First-principles data

With rev-vdW-DF2, we obtain for the RuO$_3$(OH) adsorbate on the Al/Ru-terminated RuAl(110) facet a nearest-neighbour distance from adsorbate Ru to surface Ru of 2.46 Å, a smallest bond length between Ru of the adsorbate and Al of the surface of 2.91 Å, a smallest bond length between O of the adsorbate and Al of the surface of 1.88 Å, a smallest bond length between O of the adsorbate and Ru of the surface of 2.19 Å, a maximum Ru–O bond distance in the adsorbate of 2.30 Å and a d(O–H) in the adsorbate of 0.98 Å.